scalar-relativistic MP2 gives a free pair of neutral osmium and mercury atoms (classical trajectories on the repulsive branch of the lowest potential curve found, at the stated c.m. energy) (remark: not checked against measurements; less sure, as one determinant describes the pair poorly) a momentum-transfer cross section (at 100 eV) of 5.82 Å² and a momentum-transfer cross section (at 300 eV) of 3.84 Å².